Calculated properties

Q: What does PET-OMAD-S (machine-learned potential) give for Cs2SnGeI6 (P4/m)?
A: The lowest zone-center optical phonon frequency (negative if imaginary) is -92.05 cm⁻¹.